DFT results

harmonic transition-state theory on optB88-vdW//rev-vdW-DF2 run on CH3CHCH(a) → CH3CCH(a) + H(a) on the Mo(111) facet (remark: the same calculation in rev-vdW-DF2 missed its lab check on barriers) finished: log10 of the forward rate constant in s⁻¹ (200 °C) = 8.7, log10 of the forward rate constant in s⁻¹ (300 °C) = 9.5, log10 of the forward rate constant in s⁻¹ (400 °C) = 10.1, log10 of the backward rate constant in s⁻¹ (300 °C, per site at unit coverages) = 3.9
harmonic transition-state theory on r2SCAN+rVV10//rev-vdW-DF2 run on reaction Ru(cod)(CO)2* → Ru(cod)(CO)* + CO* on Ru(0001), cod: 1,5-cyclooctadiene (remark: the same calculation in rev-vdW-DF2 missed its lab check on barriers) finished: log10 of the forward rate constant in s⁻¹ (200 °C) = 8.5, log10 of the forward rate constant in s⁻¹ (300 °C) = 9.5, log10 of the forward rate constant in s⁻¹ (400 °C) = 10.2, log10 of the backward rate constant in s⁻¹ (300 °C, per site at unit coverages) = 7.7
harmonic transition-state theory on RPBE//rev-vdW-DF2 run on Rh(CH2CHCH2)3(a) → Rh(CH2CHCH2)2(CH2CHCH)(a) + H(a) on the Rh(211) facet (remark: it probably has a faster way to split) finished: log10 of the forward rate constant in s⁻¹ (200 °C) = 7.2, log10 of the forward rate constant in s⁻¹ (300 °C) = 8.1, log10 of the forward rate constant in s⁻¹ (400 °C) = 8.9, log10 of the backward rate constant in s⁻¹ (300 °C, per site at unit coverages) = 4.1, log10 of the reaction probability per collision from the gas (300 °C) = 0.0
harmonic transition-state theory on RPBE//rev-vdW-DF2 run on surface reaction CH2C_ads → CHC_ads + H_ads on Ir(111) with 3.9 × 10¹⁴ cm⁻² of preadsorbed I, 1.03 nm² of surface per periodic cell finished: log10 of the forward rate constant in s⁻¹ (200 °C) = -2.2, log10 of the forward rate constant in s⁻¹ (300 °C) = 0.6, log10 of the forward rate constant in s⁻¹ (400 °C) = 2.5, log10 of the backward rate constant in s⁻¹ (300 °C, per site at unit coverages) = 7.6